Calculations on SiP (P6₃mc, hexagonal) with SevenNet-0 (machine-learned potential) (remark: doubtful: it includes the strain energy of another functional's geometry) yield an energy relative to the Cmc21 structure of 246.0 meV/atom.